Simulation summary

V_O–F complex near the m-HfO2(001)/a-SiO2 interface, 6.2 Å into the amorphous SiO2 from interface 1
functional: r²SCAN
remark: one site in one model; not checked against measurements
passivation reaction energy (negative if exothermic) exchanging atoms with F2 molecules (Fermi level at mid-gap of monoclinic HfO2): -4.37 eV
passivation reaction energy (negative if exothermic) from HF, releasing 1/2 H2 (Fermi level at mid-gap of monoclinic HfO2): -1.55 eV

near-interface V_O–F defect in the a-Al2O3/β-Ga2O3(-201) stack, 3.3 Å into the β-Ga2O3 from interface 1
functional: HSE06
remark: one site in one model; not checked against measurements
passivation reaction energy (negative if exothermic) exchanging atoms with F2 molecules (Fermi level at mid-gap of β-Ga2O3): -4.33 eV
passivation reaction energy (negative if exothermic) from HF, releasing 1/2 H2 (Fermi level at mid-gap of β-Ga2O3): -1.43 eV

Si_2Ge≡Ge• dangling bond with added F, near the SiO2/relaxed Si0.5Ge0.5(001) interface, 0.6 Å into the Si0.5Ge0.5 from interface 2
functional: HSE06
remark: one site in one model; the site was built around H, so may be tight; a lower structure may be missing; not checked against measurements
passivation reaction energy (negative if exothermic) exchanging atoms with F2 molecules (Fermi level at mid-gap of Si0.5Ge0.5): -3.82 eV
passivation reaction energy (negative if exothermic) from HF, releasing 1/2 H2 (Fermi level at mid-gap of Si0.5Ge0.5): -0.91 eV

near-interface Si dangling bond (back-bonds: 2 Si, 1 O) + F, Hf0.5Zr0.5O2/SiO2/Si(001), 0.5 Å into the Si from interface 4, the lower (001) face of Si against SiO2
functional: HSE06
remark: one site in one model; the site was built around H, so may be tight; a lower structure may be missing; not checked against measurements
passivation reaction energy (negative if exothermic) exchanging atoms with F2 molecules (Fermi level at mid-gap of Si): -5.45 eV
passivation reaction energy (negative if exothermic) from HF, releasing 1/2 H2 (Fermi level at mid-gap of Si): -2.54 eV

O-vacancy center plus extra F in the near-interface region of the Si4O5N2/Si(001) structure, 0.6 Å into the amorphous Si4O5N2 from interface 1
functional: HSE06
remark: one site in one model; not checked against measurements
passivation reaction energy (negative if exothermic) exchanging atoms with F2 molecules (Fermi level at mid-gap of Si): -4.93 eV
passivation reaction energy (negative if exothermic) from HF, releasing 1/2 H2 (Fermi level at mid-gap of Si): -2.02 eV

O vacancy with added F near the interface of SiO2 on relaxed Si0.25Ge0.75(001), 0.0 Å into the amorphous SiO2 from interface 1
functional: HISS
remark: one site in one model; not checked against measurements
passivation reaction energy (negative if exothermic) exchanging atoms with F2 molecules (Fermi level at mid-gap of Si0.25Ge0.75): -3.22 eV
passivation reaction energy (negative if exothermic) from HF, releasing 1/2 H2 (Fermi level at mid-gap of Si0.25Ge0.75): -0.18 eV

a C dangling bond (backed by three Si) with added F near the interface of SiO2 on the polar faces of 4H-SiC (model 3), 0.9 Å into the 4H-SiC from interface 2, the C face, (000-1), of 4H-SiC against SiO2
functional: HISS
remark: one site in one model; the site was built around H, so may be tight; a lower structure may be missing; not checked against measurements
passivation reaction energy (negative if exothermic) exchanging atoms with F2 molecules (Fermi level at mid-gap of 4H-SiC): -2.77 eV
passivation reaction energy (negative if exothermic) from HF, releasing 1/2 H2 (Fermi level at mid-gap of 4H-SiC): 0.27 eV

F-decorated O vacancy near the SiO2/Si(001) interface in model 3, 0.3 Å into the Si from interface 1
functional: HSE06
remark: one site in one model; not checked against measurements
passivation reaction energy (negative if exothermic) exchanging atoms with F2 molecules (Fermi level at mid-gap of Si): -3.83 eV
passivation reaction energy (negative if exothermic) from HF, releasing 1/2 H2 (Fermi level at mid-gap of Si): -0.92 eV